Simulation summary

monoclinic gadolinium oxyhydroxide (space group P2_1/m, monoclinic) was studied in GGA-PBE, where its V/N equals 11.9 Å³/atom.